DFT results

r2SCAN-D4/SMD//B3LYP-D4 gives Si–Si bond cleavage by water in the Si cluster model SiF3-SiH2F in the aqueous phase (associative route in pure H₂O, 3 explicit waters in addition to the reactants) (remark: this method missed its lab check) a Gibbs energy barrier at 25 °C (largest rise from the reactants or any minimum reached first) of 83.6 kJ/mol and a log10 of the Eyring rate per bond in s⁻¹ (25 °C, in pure water) of -1.9.